{"compound": "monoclinic ZrO2", "space_group": "#14", "system": "defect pair of a C-on-O substitution and the O vacancy, charge -1, spin 1/2, on the O site with 4 Zr at a mean 2.21 Å and the O site with 3 Zr at a mean 2.09 Å, about C1 symmetry, nucleus: Zr with 5 O at 2.11 to 2.20 Å and 1 C at 2.12 Å, 4.15 Å from the atom with the most spin", "method": "DFT-HSE06", "remark": "not checked against measurements; the sign means little, as η is near 1", "quadrupole coupling eQVzz/h of ⁹¹Zr [MHz]": 59.8, "field-gradient asymmetry η": 0.98}
{"compound": "C54-TiSi2", "system": "Rh-on-Ti substitution", "method": "RPBE", "remark": "not checked against measurements", "relaxation volume [Å³]": -3.9, "slope of the formation energy with tensile biaxial strain in the (001) plane [meV/%]": 56, "slope of the formation energy with tensile strain under uniaxial stress along [100] [meV/%]": 41}